PBEsol predicts that CuNi2Ag3Al2 (space group Pmm2) has a density of states within about 0.4 eV of the Fermi level of 0.426 states/eV per atom and an energy of mixing from Cu3Ag3Al2 and Ni3Ag3Al2 in the Pmm2 structure of -7.876 meV/atom.

SCAN+rVV10 gives a (0001) surface slab of Pt3Zn2 (t_film ≈ 11 Å, surface ∥ parent {111}_cubic, outermost Pt → Ni) a calculated band gap of 0.00 eV.

HSE06 predicts that the (100) surface of RbKBi2O4 (space group C2) (13.1 Å film) has an ionization potential of 5.54 eV.

PBEsol gives Ba3SnN (space group P6_3/mmc) a density of states within about 0.2 eV of the Fermi level of 0.922 states/eV per atom, a shear modulus (Hill average) of 9.45 GPa, a Young's modulus (Hill average) of 25.21 GPa, an elastic constant C11 of 44.19 GPa, an elastic constant C12 of 19.71 GPa and an elastic constant C13 of 7.64 GPa.

PBEsol gives ScHfIrPd (space group F-43m) a density of states within about 0.4 eV of the Fermi level of 0.657 states/eV per atom.

PET-MAD-S 1.6 (machine-learned potential) predicts that Pb2HgF6 (space group Immm) has a bulk modulus of 81 GPa.

HSE06 gives ordered Sc3Ga0.25Al0.75 (space group P4/mmm) a density of states within about 0.4 eV of the Fermi level of 1.079 states/eV per atom.

MS0 gives a neutral Hf vacancy in HfTa3Si2 (space group Fmm2) (36-atom cell) a density of states within about 0.4 eV of the Fermi level of 0.548 states/eV per atom.

HSE06 predicts that the neutral v_Ga defect (8-fold site) in InGa2Sn (space group P4/nmm) (pure-element reservoirs, 32-atom supercell) (remark: doubtful: it includes the strain energy of another functional's geometry) has a defect formation energy of 0.16 eV.

vdW-DF2 gives the (11-20) surface of IrRhNi2Al4 (space group R-3m) (film thickness 10.4 Å) a work function of 5.04 eV.

B3LYP predicts that MoW5S3Te9 (space group Cm) (long dopant–dopant distance) (remark: doubtful: it includes the strain energy of another functional's geometry) has an interaction energy of the pair (negative for attraction) of -0.003 eV.

PET-MAD-S 1.6 (machine-learned potential) predicts that the Ge_Ga defect in CaMg5Ga2 (space group Immm) (site fraction 1/6) has a substitution energy of -0.30 eV.